Simulation summary

amorphous InGaZnO$_{4}$ quenched at 270 K/ps, O atom (bonded to 1 In and 2 Ga; 2.91 Å from the defect) at an O vacancy holding two H (charge +2; as one H on metal and a hydroxyl; the missing O was bonded to 2 In and 2 Ga; nearest metals Ga at 1.8 Å, In at 2.0 Å, Ga at 2.4 Å, In at 2.6 Å and In at 3.7 Å) / r²SCAN (remark: such values missed their lab check; a learned potential made the glass) / quadrupole coupling C_Q of ¹⁷O 5.09 MHz / field-gradient asymmetry η 0.39
non-crystalline In–Ga–Zn oxide with [In]:[Ga]:[Zn] = 5:1:6, O atom (bonded to 2 In and 1 Zn; 3.42 Å from the defect) at interstitial H (charge +1; as a hydroxyl; nearest metals Zn at 2.4 Å, Zn at 2.5 Å, In at 2.5 Å, Zn at 2.5 Å and Ga at 2.6 Å) / LAK on r2SCAN geometries (remark: such values missed their lab check; a learned potential made the glass) / quadrupole coupling C_Q of ¹⁷O 3.91 MHz